Simulation summary

r²SCAN+rVV10 predicts that SiO2(001) (I-42d) on Ga2O3(10-11) (R-3c), fit 2 has a work of separation (WoS) of 1.35 J/m^2, a shortest nearest-neighbor distance across the interface of 1.65 Å and an interface dipole potential of 0.288 eV.
r²SCAN+rVV10 gives CdS(10-10) (P63mc) on CdCN2(01-12) (R-3m) a work of separation (WoS) of 0.511 J/m^2, a shortest nearest-neighbor distance across the interface of 2.36 Å and an interface dipole potential of 0.785 eV.